Simulation summary

With LDA, we obtain for Ti-site co-substituted CaTiO3 perovskite (1 Mg + 1 W, 8-f.u. cell) (stress-free P1 cell, most stable ordering found, pseudocubic frame with a ≤ b ≤ c, single-domain state at 0 K, strain held fixed) (remark: the same calculation in r2SCAN+rVV10 missed its lab check; functionals disagree over twofold along one direction; the cell is polar, so this may be a frozen ferroelectric's response; r2SCAN+rVV10 overestimates undoped CaTiO3's permittivity) an average static dielectric constant of 130, a static k-value in the a direction of 139, a static dielectric constant along b of 145 and a static dielectric constant along c of 107. With PBEsol, we obtain for BaZrO3 in the perovskite structure with 1 In and 1 F substituting for Zr and O, respectively, per 8 f.u. (most favorable arrangement found, cell and ions relaxed, space group Pm, pseudo-cubic axes with a ≤ b ≤ c, monodomain fixed-strain response at 0 K) (remark: the same calculation in r2SCAN+rVV10 missed its lab check; the cell is polar, so this may be a frozen ferroelectric's response; its symmetry isn't settled) an average static dielectric constant of 45.5, a static k-value in the a direction of 44.3, a static dielectric constant along b of 41.0 and a static dielectric constant along c of 51.2. With LDA, we obtain for Zr-site co-substituted BaZrO3 perovskite (1 Ga + 1 Nb, 8-f.u. cell) (lowest-energy arrangement found, stress-free relaxation, SG C2/m, pseudocubic axes chosen so a ≤ b ≤ c, single domain at 0 K with strain fixed) (remark: the same calculation in r2SCAN+rVV10 missed its lab check) an average static dielectric constant of 54.2, a static k-value in the a direction of 49.7, a static dielectric constant along b of 49.7 and a static dielectric constant along c of 63.4. Calculations on tetragonal (P42/nmc) HfO2 doped with Mg on 3.12% of the cation sites, with compensating vacancies on 1.56% and uncompensated vacancies on 1.56% of the O sites (zero pressure, one Hf31MgO62 SQS) with r2SCAN (remark: the same calculation in r2SCAN+rVV10 missed its lab check; the tetragonal cell is distorted, and is tetragonal only on average; the cell is held, and may deform if free; linear only in small fields; functionals disagree widely; the atoms moved further after the cell was relaxed, which leaves some stress) yield an εr^S (static, mean) of 30.0, a smallest eigenvalue of the static εr tensor at zero strain change of 19.5, an intermediate principal value of the clamped static dielectric tensor of 31.1 and a highest principal static relative permittivity at constant strain of 39.4. With r2SCAN, we obtain for tetragonal P42/nmc ZrO2 with Y substituting 12.5% of the cation sites and charge-compensating vacancies on 3.12% of the O sites (-2% biaxial strain relative to the polar phase's (001) plane, lowest-energy orientation for this phase, one Zr28Y4O62 SQS cell) (remark: the same calculation in r2SCAN+rVV10 missed its lab check) an εr^S (static, mean) of 35.5, a static relative permittivity perpendicular to the film (constant strain, fourfold axis normal to the film) of 24.6, a smallest eigenvalue of the static εr tensor at zero strain change of 24.5, an intermediate principal value of the clamped static dielectric tensor of 37.0 and a highest principal static relative permittivity at constant strain of 45.0. With r2SCAN+rVV10, we obtain for tetragonal (P42/nmc) HfO2 with S on 6.25% of the anion sites (no applied stress or strain, modeled with a Hf32O60S4 cell) (remark: this method missed its lab check; the tetragonal cell is distorted, and is tetragonal only on average; linear only in small fields) an εr^S (static, mean) of 30.1, a smallest eigenvalue of the static εr tensor at zero strain change of 19.9, an intermediate principal value of the clamped static dielectric tensor of 33.7 and a highest principal static relative permittivity at constant strain of 36.5. With PBEsol, we obtain for monoclinic (P21/c) Hf0.5Zr0.5O2 with Tm on 12.5% of the cation sites and compensating vacancies on 3.12% of the O sites (stress-free, one quasi-random Hf14Zr14Tm4O62 cell) an εr^S (static, mean) of 18.8, a smallest eigenvalue of the static εr tensor at zero strain change of 16.2, an intermediate principal value of the clamped static dielectric tensor of 19.2 and a highest principal static relative permittivity at constant strain of 21.0. With r2SCAN+rVV10, we obtain for polar orthorhombic (Pca21) Hf0.5Zr0.5O2 with Na on 6.25% of the cation sites and compensating vacancies on 4.69% of the O sites (zero pressure, one Hf15Zr15Na2O61 SQS) (remark: linear only in small fields) an εr^S (static, mean) of 27.1, a clamped static relative permittivity along a (long axis) of 20.9, a low-frequency dielectric constant along [010], clamped cell of 23.8 and an ε33^S (static, polar axis c) of 36.6. Calculations on (Si, Ti) co-doped monoclinic ZrO2 (P21/c) with 3.12% Si and 3.12% Ti on the cation sites (zero pressure, one Zr30SiTiO64 SQS) with PBEsol yield an εr^S (static, mean) of 20.9, a smallest eigenvalue of the static εr tensor at zero strain change of 17.1, an intermediate principal value of the clamped static dielectric tensor of 21.4 and a highest principal static relative permittivity at constant strain of 24.2. Calculations on ZrO2 with the monoclinic P21/c structure, Tb acceptors on 12.5% of the cation sublattice, O-site vacancies (3.12%) providing charge compensation (zero pressure, one Zr28Tb4O62 SQS) with PBEsol yield an εr^S (static, mean) of 20.4, a smallest eigenvalue of the static εr tensor at zero strain change of 17.5, an intermediate principal value of the clamped static dielectric tensor of 20.9 and a highest principal static relative permittivity at constant strain of 22.8. Calculations on HfO2 with the monoclinic P21/c structure, Ag acceptors on 6.25% of the cation sublattice, O-site vacancies (4.69%) providing charge compensation (zero pressure, one Hf30Ag2O61 SQS) with HSE06 yield an εr^S (static, mean) of 16.5, a smallest eigenvalue of the static εr tensor at zero strain change of 14.5, an intermediate principal value of the clamped static dielectric tensor of 17.2 and a highest principal static relative permittivity at constant strain of 17.8. With HSE06, we obtain for tetragonal (P42/nmc) ZrO2 with Sc on 3.12% of the cation sites and H on 1.56% of the anion sites (stress-free, one quasi-random Zr31ScO63H cell) (remark: the same calculation in r2SCAN+rVV10 missed its lab check) an εr^S (static, mean) of 50.9, a smallest eigenvalue of the static εr tensor at zero strain change of 18.6, an intermediate principal value of the clamped static dielectric tensor of 66.6 and a highest principal static relative permittivity at constant strain of 67.5.